orthorhombic TaTiO4 in Cmmm
functional: r2SCAN+U
site-averaged Ti spin moment (incl. induced contributions): 1 Bohr magnetons

orthorhombic Zn2Cu2Ti in Immm
functional: r2SCAN
Ti 3d orbital occupancy per atom: 3.2
occupied Ti 3d band center relative to the Fermi level: -1.52 eV
Cu 3d orbital occupancy per atom: 9.8
occupied Cu 3d band center relative to the Fermi level: -3.09 eV
Zn 3d orbital occupancy per atom: 9.9
occupied Zn 3d band center relative to the Fermi level: -7.49 eV